First-principles data

* MgO in Fm-3m, Sc on Mg's site, charge 0, spin 1/2, about D4h symmetry, nucleus: Sc with 6 O at 2.14 to 2.21 Å, part of the defect and with the most spin: PBEsol on HSE06 geometries (remark: not checked against measurements; not a gapped ground state in this method) e²qQ/h of ⁴⁵Sc -0.08 MHz